Computed values

Fe$_{3}$ReO$_{8}$ [C2, No. 5] was studied in DFT (r2SCAN), where its elastic shear modulus equals 46 GPa and its elastic modulus (E) equals 118 GPa.
Within DFT (r2SCAN), Fe$_{3}$Al$_{8}$ [C2/c, No. 15] is found to have an elastic shear modulus of 93 GPa and an elastic modulus (E) of 220 GPa.